{"compound": "tetragonal Bi2Mg2Sr", "space_group": "I4/mmm", "system": "+2% (001) biaxial strain", "method": "optB88-vdW", "atomic volume [Å³/atom]": 31.8}
{"compound": "monoclinic PbSn2Si5", "space_group": "Cm", "method": "r²SCAN+SOC", "atomic volume [Å³/atom]": 25.6}
{"compound": "orthorhombic YSeI", "space_group": "Pmmn", "system": "-2% (001) biaxial strain", "method": "rVV10", "atomic volume [Å³/atom]": 34.7}
{"compound": "monoclinic In3Al2GaP5Bi", "space_group": "Cm", "method": "GGA-PBEsol", "atomic volume [Å³/atom]": 24.4}
{"compound": "hexagonal ZnRuY", "space_group": "P-6m2", "method": "PET-OMAD-S (machine-learned potential)", "atomic volume [Å³/atom]": 18.7}
{"compound": "tetragonal Cd2Rb2F4BrCl", "space_group": "I4mm", "method": "MACE-MPA-0+D3(BJ) (machine-learned potential)", "atomic volume [Å³/atom]": 24.4}
{"compound": "triclinic InMnAgTe3", "space_group": "P1", "system": "-3% (100) biaxial strain", "method": "GGA-PBEsol", "atomic volume [Å³/atom]": 30.8}
{"compound": "orthorhombic CuIrLaCa", "space_group": "Amm2", "method": "MACE-MPA-0 (machine-learned potential)", "atomic volume [Å³/atom]": 23.8}
{"compound": "CsNaHgS2", "space_group": "I-4m2", "method": "HSE", "atomic volume [Å³/atom]": 28.5}
{"compound": "cubic ScTlFr2Cl6", "space_group": "Fm-3m", "method": "r²SCAN+SOC", "atomic volume [Å³/atom]": 34.1}
{"compound": "cubic Zn3CdSe4", "space_group": "P-43m", "method": "DFT-LDA", "atomic volume [Å³/atom]": 23.5}
{"compound": "monoclinic AlYPAs", "space_group": "Cc", "method": "WC", "atomic volume [Å³/atom]": 21.5}